Calculated properties

At the HSE06 level, a N–N defect pair (N<sub>O</sub>–N<sub>O</sub>) in bixbyite O<sub>3</sub>Y<sub>2</sub> (charge +3, spin 1/2, about C1 symmetry, nucleus: Y with 4 O at 2.15 to 2.19 Å and 2 N at 2.42 Å, 2.42 Å from the atom with the most spin) (remark: the isotropic part lacks core polarization) shows an isotropic ⁸⁹Y hyperfine coupling a of 9.32 MHz and an axial ⁸⁹Y hyperfine coupling b (A∥ = a + 2b) of -4.63 MHz.
According to PBEsol on HSE06 geometries, an Y–Y defect pair (Y<sub>Hf</sub>–Y<sub>Hf</sub>) in monoclinic HfO<sub>2</sub> (space group P2<sub>1</sub>/c) (charge -1, spin 1/2, about C1 symmetry, nucleus: Y with 7 O at 2.17 to 2.34 Å, part of the defect, 2.33 Å from the atom with the most spin) (remark: a lower, rearranged state exists; the isotropic part lacks core polarization) has an isotropic ⁸⁹Y hyperfine coupling a of 3.12 MHz and an axial ⁸⁹Y hyperfine coupling b (A∥ = a + 2b) of 0.05 MHz.
According to PBEsol on HSE06 geometries, an Y–C defect pair (Y<sub>Zr</sub>–C<sub>O</sub>) in monoclinic O<sub>2</sub>Zr (charge 0, spin 1/2, on the O site with 3 Zr at a mean 2.09 Å, about C1 symmetry, nucleus: Y with 6 O at 2.17 to 2.36 Å and 1 C at 2.87 Å, part of the defect, 2.87 Å from the atom with the most spin) (remark: the isotropic part lacks core polarization) has an isotropic ⁸⁹Y hyperfine coupling a of 1.17 MHz and an axial ⁸⁹Y hyperfine coupling b (A∥ = a + 2b) of -0.19 MHz.